{"compound": "Co2HfSc", "space_group": "P4/mmm, #123", "method": "r2SCAN", "Fermi-level DOS including spin-orbit effects [per eV per atom]": 0.36, "cohesive energy with SOC [eV atom⁻¹]": 5.21}
{"compound": "In11Sn", "space_group": "P6/mmm, #191", "method": "r2SCAN", "Fermi-level DOS including spin-orbit effects [per eV per atom]": 0.46}